Computed values

DFT (r2SCAN) gives an interstitial Mn atom (Mn_{i}) in zinc-blende ZnS in F-43m a minimum Mn–S interatomic distance in charge state +2 of 2.36 angstrom, a minimum Mn–S interatomic distance in charge state +1 of 2.30 angstrom and a minimum Mn–S interatomic distance in charge state 0 of 2.22 angstrom.